WMn2 (space group P6_3/mmc, hexagonal); PBEsol; density of states N(E) averaged over approximately E_F ± 0.4 eV: 1.253 states/eV per atom; isotropic shear modulus μ (Hill approximation): 135.2 GPa; isotropic Young's modulus in the Voigt–Reuss–Hill (VRH) scheme: 356.6 GPa; elastic tensor component C11: 516.0 GPa; elastic tensor component C12: 241.5 GPa; elastic tensor component C13: 229.0 GPa
Pd2Au3In3 (space group P31m, trigonal), Au_Pd×, supercell size: 24 atoms; HSE06; density of states N(E) averaged over approximately E_F ± 0.4 eV: 0.204 states/eV per atom
TaNbAsP(010) slab (space group Cm, monoclinic), 5.1 Å thick; r²SCAN; work function Φ: 4.61 eV
Sc2TiGa9 (space group P4/mmm, tetragonal), V_Ga× (site 1 of 4), relative to the pure elements, supercell of 24 atoms; r²SCAN (remark: doubtful); formation enthalpy: 0.29 eV
BaCdOS(11-20) slab (space group P6_3mc, hexagonal), 4.2 Å thick; r²SCAN; surface energy per unit area: 0.54 J/m²
ZnO (space group Pm-3n, cubic), N_O, 1 of 12 replaced; r²SCAN; total spin moment per cell: 1 Bohr magnetons; maximum local spin moment: 0.360 Bohr magnetons
Ge7C (space group Pmm2, orthorhombic), Mn_Ge (site 1 of 5), 1 of 56 replaced; r²SCAN; a-axis lattice constant: 3.787 angstrom; unit cell dimension b: 7.720 angstrom; c-axis lattice parameter: 5.394 angstrom; mean distance between the dopant and its 4 nearest neighbours: 2.451 angstrom; change in cell volume per atom: -0.184 %
H4MnPO5F (space group P-1, triclinic), V_H× (site 2 of 4), supercell size: 24 atoms; HSE06; calculated energy gap between occupied and unoccupied states: 2.485 eV; total spin moment per cell: 9 Bohr magnetons; maximum local spin moment: 4.439 Bohr magnetons